When a zero-bias junction of FE HfO2(001) (Pca2_1) with Ti-terminated TiN(111) on both sides (8 cation planes thick, rock-salt TiN strained to fit the film, abrupt single-domain model, polarization counted from cubic fluorite, with 1/2 O removed and 1/2 F added for each outermost cation at its top interface, polarized toward the top interface) is calculated with PBEsol on r2SCAN+rVV10 geometries (remark: not checked against measurements), the internal electric field along the film normal (positive along the polarization) is -0.2 MV/cm. We ran harmonic transition-state theory on optB88-vdW//rev-vdW-DF2 on Ir(CH2CHCH2)3* dissociation to Ir(CH2CHCH2)2(CH2CCH2)* + H* on CO/Ir(211) with 7.7 CO species/nm² (A = 1.82 nm²) (remark: the same calculation in rev-vdW-DF2 missed its lab check on clean surfaces' barriers; may be too fast, as any rise to the separated fragments isn't counted) and found that its log10 k_fwd (s⁻¹) at 200 °C is 3.5, its log10 k_fwd (s⁻¹) at 300 °C is 5.2 and its log10 k_fwd (s⁻¹) at 400 °C is 6.3.